Calculations on CH3CH2CH2C on the Al/Rh-terminated (110) surface of RhAl with rev-vdW-DF2 yield an adsorbate net charge from Bader charge analysis of -0.37 e, a work function change upon adsorption at one adsorbate per 1.01 nm² of -0.55 eV and a wavenumber of the stiffest harmonic adsorbate mode of 3014 cm-1.
With ωB97M-V//r²SCAN+rVV10, we obtain for the reaction GeH4(g) + Cl* → H* + GeH3Cl(g) (exchange with a surface group; the two bonds swap partners) at a surface Si atom on Cl-terminated Si(001)-(2×1) under −3.0% biaxial strain (2.22 nm² surface cell) (remark: not checked against measurements; includes a rearrangement after desorption) an energetic span of the reaction path, desorption included (largest rise from any state to a later one) of 1.82 eV.
With LAK on r²SCAN geometries, we obtain for a Ga atom (bonded to 5 O; to 4 O without the defect; 2.32 Å from the defect) at interstitial H (charge +1; as a hydroxyl; nearest metals Ga at 2.3 Å, Zn at 2.6 Å, In at 2.8 Å, In at 2.9 Å and In at 3.0 Å) in amorphous InGaZnO4 (remark: such values missed their lab check; a learned potential made the glass; includes a lasting rearrangement of the glass) a ⁷¹Ga C_Q of -17.4 MHz.
Calculations on vacancy-compensated Ba-doped Pca2₁ ZrO2, Ba on 3.12% of cation sites and vacancies on 1.56% of O sites (epitaxially strained to the (001) plane of the polar phase at +1% biaxial strain, in its own lowest-energy orientation, single Zr31BaO63 SQS) with DFT-PBEsol (remark: not checked against measurements) yield a shortest pseudocubic lattice parameter of 5.031 Å, an intermediate edge length of the pseudocubic cell of 5.103 Å and a max(apc, bpc, cpc) of 5.329 Å.